Computed values

With r²SCAN, we obtain for cubic Mg₆SnO₈ in Fm-3m (-1.5% biaxial strain in the (001) plane) (remark: doubtful) an orientationally averaged effective hole mass (harmonic average) of 1.473 m0.

With WC, we obtain for rhombohedral KBiSTe in R3m (remark: doubtful) an orientationally averaged effective hole mass (harmonic average) of 0.336 m0.

Calculations on SrAg2Se2 in C2/c with mTASK yield an orientationally averaged effective hole mass (harmonic average) of 0.744 m0.

Calculations on monoclinic MgCd₂Cl₆ in C2/m with TASK yield an orientationally averaged effective hole mass (harmonic average) of 1.868 m0.

Calculations on C4H5ClN2O4 in P21/c (at 3 GPa) with r2SCAN+D3(BJ) (remark: doubtful) yield an orientationally averaged effective hole mass (harmonic average) of 6.351 m0.

Calculations on Sn2TiS6 in P-31m with r²SCAN yield an orientationally averaged effective hole mass (harmonic average) of 0.690 m0.

Calculations on Ga4AlAsP4 in Imm2 (+6.75% shear strain between [100] and [010]) with GGA-PBEsol yield an orientationally averaged effective hole mass (harmonic average) of 0.204 m0, an E_strain of 10.18 meV atom⁻¹ and a shear component of the stress tensor of 2.337 GPa.

Calculations on CsHgN3O6 in R3 (-1.5% biaxial strain in the (0001) plane) with GGA-PBEsol (remark: doubtful) yield an orientationally averaged effective hole mass (harmonic average) of 1.265 m0.

Calculations on monoclinic C₃H₈ClNO₄ in P2₁/c (at 1 GPa) with PBEsol+D3(BJ) (remark: doubtful) yield an orientationally averaged effective hole mass (harmonic average) of 5.629 m0.

With r²SCAN, we obtain for hexagonal TiSiC₂ in P6₃mc (+1.5% uniaxial strain along [11-20]) an orientationally averaged effective hole mass (harmonic average) of 1.498 m0, an E_strain of 2.395 meV atom⁻¹ and a stress along the uniaxial loading direction (positive for tension) of 4.379 GPa.

Calculations on monoclinic ordered Sn₀.₅Ge₀.₅SSe in Cm (+2% biaxial strain in the (100) plane, other dimensions held) with r2SCAN+D3(BJ) (remark: doubtful) yield an orientationally averaged effective hole mass (harmonic average) of 1.161 m0.

Calculations on SiO2 in P6222 with LDA (remark: doubtful) yield an orientationally averaged effective hole mass (harmonic average) of 2.704 m0.